Simulation summary

sinoite (Si$_{2}$N$_{2}$O), phosphorus substitutional on silicon ($\mathrm{P_{Si}}$), charge 0, spin 1/2, about C1 symmetry, nucleus: Si with 1 O at 1.65 Å and 3 N at 1.72 to 1.73 Å, 3.02 Å from the atom with the most spin by DD-PBE0 on HSE06 geometries (remark: this charge is never the stable one; the isotropic part lacks core polarization) → ²⁹Si Fermi contact term 6.52 MHz, b(²⁹Si) (A∥ = a + 2b) -0.92 MHz
4H-SiC, carbon divacancy ($\mathrm{v_{C}}$–$\mathrm{v_{C}}$), 4H polytype, charge +1, spin 1/2, on the hexagonal site of C and the quasi-cubic site of C, about Cs symmetry, nucleus: Si with 2 C at 2.02 to 2.03 Å and 3 Si at 2.38 to 2.64 Å, 2.62 Å from the atom with the most spin by DD-PBE0 on HSE06 geometries (remark: the isotropic part lacks core polarization) → ²⁹Si Fermi contact term 83.2 MHz, b(²⁹Si) (A∥ = a + 2b) -8.20 MHz
diamond cubic Si in Fd-3m, Sn on Si's site next to interstitial N, charge 0, spin 1/2, about Cs symmetry, nucleus: Si with 3 Si at 2.34 to 2.37 Å and 1 Sn at 2.64 Å, 5.77 Å from the atom with the most spin by DFT-HSE06 (remark: sensitive to the k-mesh; the isotropic part lacks core polarization) → ²⁹Si Fermi contact term -97.8 MHz, b(²⁹Si) (A∥ = a + 2b) -8.78 MHz
alpha-quartz SiO2 in P3221, F on O's site next to F on O's site, charge +1, spin 1/2, about C1 symmetry, nucleus: Si with 2 O at 1.58 Å and 2 F at 1.59 to 1.86 Å, 2.84 Å from the atom with the most spin by DD-PBE0 on HSE06 geometries (remark: this charge is never the stable one; the isotropic part lacks core polarization) → ²⁹Si Fermi contact term -125 MHz, b(²⁹Si) (A∥ = a + 2b) -14.3 MHz
beta-Si$_{3}$N$_{4}$, iron interstitial defect ($\mathrm{Fe_{i}}$), charge +2, spin 2, about Ci symmetry, nucleus: Si with 4 N at 1.72 to 1.78 Å, 3.47 Å from the atom with the most spin, mean of 2 alike, the 3rd highest in isotropic coupling's size of 3 such by DFT-HSE06 (remark: the isotropic part lacks core polarization) → ²⁹Si Fermi contact term -0.12 MHz, b(²⁹Si) (A∥ = a + 2b) -0.35 MHz
zinc-blende SiGe, hydrogen-boron pair ($\mathrm{H_{i}}$–$\mathrm{B_{Ge}}$), an ordered alloy, charge -1, spin 1/2, about C3v symmetry, nucleus: Si with 1 H at 1.75 Å and 3 Ge at 2.37 Å, with the most spin by DFT-HSE06 (remark: this charge is never the stable one; probably depends on the cell's size; the isotropic part lacks core polarization) → ²⁹Si Fermi contact term -169 MHz, b(²⁹Si) (A∥ = a + 2b) -30.0 MHz